DFT results

Q: What does r²SCAN give for Pb$_2$AlTaO$_6$ (Fm$\bar{3}$m)?
A: The calculated minimum direct energy gap is 3.214 eV.

Task: estimate the LDA result for CdI2-type SiS$_2$.
Answer: calculated minimum direct energy gap 1.859 eV